Task: estimate the transition-state theory on rev-vdW-DF2//r²SCAN+rVV10 result for the reaction MoO2Br* + H2 → MoHO2* + HBr on O-MoO2Br*-bearing amorphous Ta2O5 surface with 4.7 OH per nm², made by O-H* + MoO2Br2 → O-MoO2Br* + HBr (1.27 nm² cell, gas at 10 Pa) (remark: not checked against measurements; one patch of a glass that a learned potential made; the adsorbed and transition states count from slightly different forms of the surface; the precursor's own reaction is doubtful; the slab has a lower form).
Answer: Arrhenius activation energy of the surface reaction starting from the adsorbed state at 250 °C 1.48 eV and log10 of the forward rate constant from the adsorbed state (s⁻¹) at 250 °C -4.4